Simulation summary

## Cl5MnNp (C2/c)
r2SCAN+U results
formation energy: -2.00 eV/atom

## C7H14Cl2O3 (Pmn21)
r2SCAN+rVV10 results
formation energy: -0.39 eV/atom

## Br6Cs2LiRh (P-3m1)
r2SCAN+rVV10 results
formation energy: -1.45 eV/atom

## LaPd4Te2 (P42/mnm)
r²SCAN results
formation energy: -0.81 eV/atom

## Cu2EuF8Na (I422)
r2SCAN+U results
formation energy: -2.79 eV/atom

## LaNpS4Tl2 (P2/m)
r2SCAN+rVV10 results
formation energy: -1.61 eV/atom

## B4CW6 (Pbam)
r²SCAN results
formation energy: -0.25 eV/atom

## In10Pb6S21 (C2/m)
r²SCAN results
formation energy: -0.74 eV/atom

## CoSnTi (Pnma)
r²SCAN results
formation energy: -0.25 eV/atom

## CrO4V2 (I41/a)
r2SCAN+U results
formation energy: -2.27 eV/atom

## C10H8CdClN3S (P-1)
r2SCAN+rVV10 results
formation energy: -0.11 eV/atom

## CuIrMgSn (F-43m)
r²SCAN results
formation energy: -0.20 eV/atom

## F4K2OTe (Cmcm)
r²SCAN results
formation energy: -2.44 eV/atom

## IrNbRhZn (F-43m)
r²SCAN results
formation energy: -0.52 eV/atom

## Al4La2PtZn3 (P-4m2)
r²SCAN results
formation energy: -0.64 eV/atom

## AuCuMg2Sc2Zn2 (P-4m2)
r²SCAN results
formation energy: -0.42 eV/atom